DFT results

1. β-Si3N4(0001) surface with 6.0 NH2 and 6.0 NH groups per nm², N atom (in C2H7GaN; bonded to 2 H and Ga; accepting 2 H bonds from N, donating an H bond to N) of the adsorbed product of the step N-GaEt2* + NH3 → N-GaEt(NH2)* + C2H6 (earlier: GaEt3 binds at N-H and loses Et as C2H6), surface coverage 0.67 nm⁻²: PBEsol ΔSCF on r²SCAN+rVV10 geometries (remark: not checked against measurements; the product may have lower forms) ΔBE(N 1s) vs. gas-phase NH3 (reference N bonded to 3 H) -4.21 eV
2. a-SiO2 with OH coverage of 4.1 nm⁻², N atom (in C10H31N5Ta; bonded to H, 2 C and Ta) of reacted Ta(NMe2)5 (turned into C10H31N5Ta (with H from the slab, on O)), surface coverage 0.69 nm⁻²: PBEsol ΔSCF on r²SCAN+rVV10 geometries (remark: not checked against measurements; one small patch, and a learned potential made the glass; the surface is metastable, as it has a lower form; other products may be lower) core-level N 1s binding-energy shift (relative to N bonded to 2 C and Ta in gaseous Ta(NMe2)5, the mean over its unlike such atoms) 1.91 eV
3. adsorbate-free Mo(110), N atom (in C2H5N; bonded to 2 C, and to 2 Mo of the surface) of the adsorbed product of the step NMe2* → MeN=CH2* + H* (earlier: NMe2 is adsorbed alone), surface coverage 0.89 nm⁻²: r²SCAN ΔSCF on r²SCAN+rVV10 geometries (remark: not checked against measurements; the product may have lower forms) core-level N 1s binding-energy shift (relative to N bonded to H and 2 C in gaseous HNMe2, after adding the adsorbate-free surface's work function) -1.85 eV, initial-state part of the N 1s shift (relative to N bonded to H and 2 C in gaseous HNMe2, after adding the adsorbate-free surface's work function) 2.08 eV, final-state (screening) part of the N 1s shift (relative to N bonded to H and 2 C in gaseous HNMe2, after adding the adsorbate-free surface's work function) -3.93 eV
4. baddeleyite-type HfO2, N–vacancy complex (N_O–Vac_O), charge -1, on the O site with 4 Hf at 2.14 to 2.25 Å, atom: N with 4 Hf at 2.08 to 2.19 Å and 2 O at 2.56 to 2.68 Å, part of the defect: PBEsol ΔSCF on r²SCAN geometries (remark: such values missed their lab check) N 1s core-level shift with respect to N_O in the -1 charge state 0.06 eV
5. Si3N4 on polar-face GaN, N atom (bonded to 2 Si at 1.74 to 1.76 Å and 1 Ga at 1.90 Å; 3.0 Å from the defect's centre; 1.1 Å into the amorphous Si3N4 from the interface at the Ga face (0001) of GaN) at an N vacancy (charge +1; 1.4 Å into the GaN from the interface at the Ga face (0001) of GaN) in a stack: PBEsol ΔSCF on HSE06 geometries (remark: atoms' shifts narrowly missed their lab check; one small model of the interface; includes this model's interface dipole) N 1s core-level shift relative to the mean binding energy inside defect-free GaN 0.22 eV, N 1s binding energy shift due to initial-state effects, relative to the line averaged over the GaN interior before the defect is introduced -0.16 eV, screening part of ΔBE(N 1s) vs. avg. BE inside defect-free GaN 0.38 eV
6. Al2O3(0001) (α phase, clean surface), N atom (bonded to H and 2 C) of intact adsorbed pyrrole, surface coverage 0.73 nm⁻²: HSE06 ΔSCF on r²SCAN+rVV10 geometries (remark: not checked against measurements) core-level N 1s binding-energy shift (relative to N bonded to H and 2 C in gaseous pyrrole) -0.26 eV
7. Si-I, B–N complex (B_Si–N_Si), charge 0, atom: N with 3 Si at 1.84 Å, part of the defect: r²SCAN ΔSCF (remark: such values missed their lab check; one k-point can split like atoms by about 0.3 eV) N 1s core-level shift with respect to N_Si in the -1 charge state 0.68 eV, initial-state N 1s binding-energy shift with respect to the N_Si defect with charge -1 0.57 eV, final-state screening term in ΔEB(N 1s) relative to N_Si(q = -1) 0.11 eV
8. Ru(0001) with 1 ML of H in fcc sites, N atom (in C10H31N5Ta, which has no bond to the surface; bonded to H, 2 C and Ta) of reacted Ta(NMe2)5 (turned into C10H31N5Ta (with H from the slab, with no bond to the surface)), surface coverage 0.99 nm⁻²: PBEsol ΔSCF on r²SCAN+rVV10 geometries (remark: not checked against measurements; other products may be lower; the hole is probably overscreened in this small cell; a charge-transfer final state, so the main line may lie higher) N 1s core-level shift (CLS) referenced to the average of the distinct N sites bonded to 2 C and Ta in a free Ta(NMe2)5 molecule, with the adsorbate-free substrate's work function added 2.74 eV